DFT results

With r2SCAN, we obtain for orthorhombic Sn4FeLa2 in Amm2, orthorhombic a lanthanum 5d occupation number per atom of 2.2, an occupied La 5d band center relative to the Fermi level of -2.13 eV, a lanthanum 4f occupation number per atom of 0.1, an occupied La 4f band center relative to the Fermi level of -1.38 eV, an iron 3d occupation number per atom of 6.7 and an occupied Fe 3d band center relative to the Fermi level of -2.80 eV.